DFT results

[LAK on r2SCAN geometries] amorphous In-Ga mixed oxide with a molar In-to-Ga ratio of 3:1, In atom (bonded to 5 O; 3.82 Å from the defect) at interstitial H (charge -1; as H on metal; nearest metals Ga at 1.7 Å, In at 2.3 Å, Ga at 2.9 Å, Ga at 3.2 Å and In at 3.3 Å) (remark: such values missed their lab check, which had only other elements; a learned potential made the glass; usually not the lowest form at this charge; the sign means little, as η is near 1): QCC C_Q for In-115 = 277 MHz
[HSE06 on r2SCAN geometries] amorphous In-Ga mixed oxide with a molar In-to-Ga ratio of 2:1, In atom (bonded to 6 O at 2.06 to 2.26 Å), quenched structure 3, no defects (remark: such values missed their lab check, which had only other elements; a learned potential made the glass): QCC C_Q for In-115 = -198 MHz
[HSE06 on r2SCAN geometries] amorphous In-Zn oxide (In:Zn = 2:1), In atom (bonded to 6 O at 2.12 to 2.33 Å), defect-free, quenched sample 5 (remark: such values missed their lab check, which had only other elements; a learned potential made the glass): QCC C_Q for In-115 = -165 MHz
[HSE06 on r2SCAN geometries] amorphous In-Ga-Zn oxide (In:Ga:Zn = 1:3:2), In atom (bonded to 5 O at 2.05 to 2.15 Å), defect-free, quenched sample 8 (remark: such values missed their lab check, which had only other elements; a learned potential made the glass): QCC C_Q for In-115 = 301 MHz
[LAK on r2SCAN geometries] amorphous In-Zn oxide (In:Zn = 5:1), In atom (bonded to 5 O; 2.87 Å from the defect) at interstitial H (charge -1; as a hydroxyl; nearest metals In at 2.4 Å, Zn at 2.5 Å, In at 2.7 Å, In at 2.9 Å and In at 2.9 Å) (remark: such values missed their lab check, which had only other elements; a learned potential made the glass; it may ionize in a larger cell; metals trap two of the electrons, and in HSE06 such forms are almost never as stable as charge +1): QCC C_Q for In-115 = 122 MHz
[r2SCAN] amorphous In-Ga mixed oxide with a molar In-to-Ga ratio of 1:2, In atom (bonded to 5 O; 3.97 Å from the defect) at an O vacancy (charge 0; the missing O was bonded to 1 In and 2 Ga; nearest metals Ga at 1.5 Å, In at 1.5 Å, Ga at 2.5 Å, Ga at 3.3 Å and In at 3.4 Å) (remark: such values missed their lab check, which had only other elements; a learned potential made the glass): QCC C_Q for In-115 = -90 MHz, quadrupolar asymmetry = 0.30
[r2SCAN] amorphous In-Ga mixed oxide with a molar In-to-Ga ratio of 1:1, In atom (with a share of the trapped electrons; neighbours O at 2.08, 2.23, 2.29 and 2.34 Å; nearest metal In at 2.87 Å; 2.04 Å from the defect) at an O vacancy holding one H (charge -1; as H on metal; the missing O was bonded to 4 In; nearest metals In at 2.0 Å, In at 2.1 Å, In at 2.3 Å, In at 2.4 Å and In at 3.8 Å) (remark: such values missed their lab check, which had only other elements; a learned potential made the glass; it may ionize in a larger cell; metals trap two of the electrons, and in HSE06 such forms are almost never as stable as charge +1): QCC C_Q for In-115 = -376 MHz, quadrupolar asymmetry = 0.78
[HSE06 on r2SCAN geometries] a-InGaZnO (In:Ga:Zn = 3:2:1), In atom (bonded to 6 O at 2.09 to 2.43 Å), quenched structure 5, no defects (remark: such values missed their lab check, which had only other elements; a learned potential made the glass): QCC C_Q for In-115 = 219 MHz
[HSE06 on r2SCAN geometries] amorphous-phase In₂O₃, In atom (bonded to 5 O; to 4 O without the defect; 2.87 Å from the defect) at interstitial H (charge -1; as a hydroxyl; nearest metals In at 2.5 Å, In at 2.7 Å, In at 2.8 Å, In at 2.9 Å and In at 2.9 Å) (remark: such values missed their lab check, which had only other elements; a learned potential made the glass; it may ionize in a larger cell; metals trap two of the electrons, and in HSE06 such forms are almost never as stable as charge +1; includes a lasting rearrangement of the glass): QCC C_Q for In-115 = 348 MHz
[r2SCAN] amorphous In-Zn mixed oxide with a molar In-to-Zn ratio of 1:2, In atom (bonded to 6 O; 3.30 Å from the defect) at interstitial H (charge -1; as H on metal; nearest metals Zn at 1.6 Å, Zn at 1.7 Å, Zn at 3.2 Å, Zn at 3.2 Å and Zn at 3.2 Å) (remark: such values missed their lab check, which had only other elements; a learned potential made the glass; usually not the lowest form at this charge): QCC C_Q for In-115 = 124 MHz, quadrupolar asymmetry = 0.40
[r2SCAN] amorphous In-Ga-Zn oxide (In:Ga:Zn = 2:1:1), In atom (bonded to 6 O at 2.03 to 2.42 Å), defect-free, quenched sample 8 (remark: such values missed their lab check, which had only other elements; a learned potential made the glass; the sign means little, as η is near 1): QCC C_Q for In-115 = -344 MHz, quadrupolar asymmetry = 0.95
[HSE06 on r2SCAN geometries] a-InGaZnO (In:Ga:Zn = 2:3:1), In atom (with a share of the trapped electrons; neighbours O at 2.16, 2.16, 2.26 and 2.54 Å; nearest metal Ga at 2.67 Å; 1.78 Å from the defect) at an O vacancy holding one H (charge -1; as H on metal; the missing O was bonded to 1 In and 2 Ga; nearest metals In at 1.8 Å, Ga at 1.8 Å, Ga at 2.4 Å, Zn at 2.8 Å and In at 2.9 Å) (remark: such values missed their lab check, which had only other elements; a learned potential made the glass; metals trap two of the electrons, and in HSE06 such forms are almost never as stable as charge +1): QCC C_Q for In-115 = -417 MHz, quadrupolar asymmetry = 0.35
[r2SCAN] a-InGaZnO (In:Ga:Zn = 4:1:1), In atom (with a share of the trapped electrons; neighbours O at 2.12, 2.20, 2.28 and 2.36 Å; nearest metal In at 3.16 Å; 1.87 Å from the defect) at an O vacancy holding one H (charge -1; as H on metal; the missing O was bonded to 4 In; nearest metals In at 1.9 Å, In at 1.9 Å, In at 2.2 Å, In at 2.7 Å and In at 3.9 Å) (remark: such values missed their lab check, which had only other elements; a learned potential made the glass; it may ionize in a larger cell; metals trap two of the electrons, and in HSE06 such forms are almost never as stable as charge +1): QCC C_Q for In-115 = -241 MHz, quadrupolar asymmetry = 0.69
[LAK on r2SCAN geometries] a-InGaZnO (In:Ga:Zn = 4:2:3), In atom (bonded to 5 O; 3.19 Å from the defect) at an O vacancy with one H 2.8 Å away (charge -1; as H on metal; the missing O was bonded to 3 In; the metals nearest to the vacant site are In at 1.9 Å, In at 2.0 Å, In at 2.5 Å, In at 3.1 Å and In at 3.2 Å) (remark: such values missed their lab check, which had only other elements; a learned potential made the glass; metals trap two of the electrons, and in HSE06 such forms are almost never as stable as charge +1): QCC C_Q for In-115 = 85 MHz
[LAK on r2SCAN geometries] amorphous In-Ga-Zn oxide (In:Ga:Zn = 10:1:1), In atom (bonded to 5 O; 3.82 Å from the defect) at an O vacancy holding one H (charge +1; as H on metal; the missing O was bonded to 2 In and 1 Ga; nearest metals In at 1.8 Å, In at 2.2 Å, Ga at 2.8 Å, In at 3.2 Å and In at 3.6 Å) (remark: such values missed their lab check, which had only other elements; a learned potential made the glass): QCC C_Q for In-115 = -194 MHz
[HSE06 on r2SCAN geometries] a-InGaZnO (In:Ga:Zn = 2:1:3), In atom (bonded to 6 O; 3.73 Å from the defect) at interstitial H (charge +1; as a hydroxyl; nearest metals Ga at 2.4 Å, In at 2.5 Å, Zn at 2.6 Å, Zn at 2.7 Å and In at 3.2 Å) (remark: such values missed their lab check, which had only other elements; a learned potential made the glass; includes a lasting rearrangement of the glass): QCC C_Q for In-115 = 116 MHz
[HSE06 on r2SCAN geometries] a-InGaZnO (In:Ga:Zn = 1:2:1), In atom (bonded to 6 O at 2.03 to 2.46 Å), quenched structure 7, no defects (remark: such values missed their lab check, which had only other elements; a learned potential made the glass): QCC C_Q for In-115 = -259 MHz
[LAK on r2SCAN geometries] amorphous In-Ga oxide (In:Ga = 1:5), In atom (bonded to 6 O; 3.67 Å from the defect) at an O vacancy holding two H (charge 0; as two H on metals; the missing O was bonded to 3 Ga; nearest metals Ga at 2.0 Å, Ga at 2.1 Å, Ga at 2.5 Å, Ga at 3.4 Å and In at 3.5 Å) (remark: such values missed their lab check, which had only other elements; a learned potential made the glass): QCC C_Q for In-115 = -257 MHz
[r2SCAN] amorphous InGaZnO₄ with a low mass density of 5.53 g cm⁻³, In atom (bonded to 4 O; 2.84 Å from the defect) at an O vacancy holding one H (charge -1; as H on metal; the missing O was bonded to 3 In and 1 Zn; nearest metals Zn at 2.1 Å, In at 2.3 Å, In at 2.5 Å, In at 2.5 Å and In at 2.8 Å) (remark: such values missed their lab check, which had only other elements; a learned potential made the glass; it may ionize in a larger cell; metals trap two of the electrons, and in HSE06 such forms are almost never as stable as charge +1; the sign means little, as η is near 1): QCC C_Q for In-115 = 115 MHz, quadrupolar asymmetry = 0.98
[LAK on r2SCAN geometries] amorphous In-Zn mixed oxide with a molar In-to-Zn ratio of 1:3, In atom (bonded to 4 O; to 5 O without the defect; 2.14 Å from the defect) at an O vacancy (charge 0; the missing O was bonded to 1 In and 3 Zn; nearest metals Zn at 1.5 Å, Zn at 1.5 Å, In at 2.1 Å, Zn at 2.5 Å and Zn at 3.0 Å) (remark: such values missed their lab check, which had only other elements; a learned potential made the glass; it may ionize in a larger cell; the sign means little, as η is near 1): QCC C_Q for In-115 = 161 MHz
[LAK on r2SCAN geometries] a-InGaZnO (In:Ga:Zn = 1:4:1), In atom (bonded to 6 O; 3.90 Å from the defect) at interstitial H (charge -1; as H on metal; nearest metals Ga at 1.6 Å, Zn at 1.8 Å, Ga at 2.8 Å, Ga at 2.9 Å and Ga at 3.0 Å) (remark: such values missed their lab check, which had only other elements; a learned potential made the glass; usually not the lowest form at this charge): QCC C_Q for In-115 = 61 MHz
[LAK on r2SCAN geometries] amorphous In-Zn mixed oxide with a molar In-to-Zn ratio of 1:5, In atom (bonded to 4 O; 3.31 Å from the defect) at an O vacancy (charge +2; the missing O was bonded to 2 In and 2 Zn; nearest metals In at 2.2 Å, Zn at 2.2 Å, In at 2.4 Å, Zn at 2.5 Å and Zn at 3.2 Å) (remark: such values missed their lab check, which had only other elements; a learned potential made the glass; the structure isn't a minimum in HSE06; the sign means little, as η is near 1): QCC C_Q for In-115 = 172 MHz
[HSE06 on r2SCAN geometries] amorphous In-Ga-Zn oxide (In:Ga:Zn = 1:3:6), In atom (bonded to 5 O; 3.75 Å from the defect) at an O vacancy (charge 0; the missing O was bonded to 1 Ga and 3 Zn; nearest metals Ga at 1.6 Å, Zn at 1.7 Å, Zn at 1.8 Å, Zn at 2.7 Å and Zn at 3.0 Å) (remark: such values missed their lab check, which had only other elements; a learned potential made the glass): QCC C_Q for In-115 = 265 MHz